{"formula": "MnNiGa₄", "sg": "#123", "xc": "GGA-PBEsol", "energy of formation [eV per atom]": -0.24}
{"formula": "AlScPt₂Ga₂", "sg": "#164", "xc": "r2SCAN-L", "energy of formation [eV per atom]": -0.79}
{"formula": "Li2MnZrSe4", "sg": "P2/m", "case": "spins ferromagnetic", "xc": "r²SCAN", "energy of formation [eV per atom]": -1.38}
{"formula": "InAl₃N₂As₂", "sg": "#8", "xc": "r²SCAN", "energy of formation [eV per atom]": -0.55}
{"formula": "K₂PbSnGeS₄", "sg": "#8", "xc": "MS2", "remark": "doubtful: it includes the strain energy of another functional's geometry", "energy of formation [eV per atom]": -0.74}
{"formula": "C2H4As4", "sg": "Cc", "xc": "PBEsol+D3", "remark": "doubtful: it includes the strain energy of another functional's geometry", "energy of formation [eV per atom]": 0.13}
{"formula": "Ca5MgTe5S", "sg": "Cm", "xc": "BEEF-vdW", "remark": "doubtful: it includes the strain energy of another functional's geometry", "energy of formation [eV per atom]": -1.59}
{"formula": "VGaO₃", "sg": "#194", "xc": "LDA", "remark": "doubtful: it includes the strain energy of another functional's geometry", "energy of formation [eV per atom]": -2.26}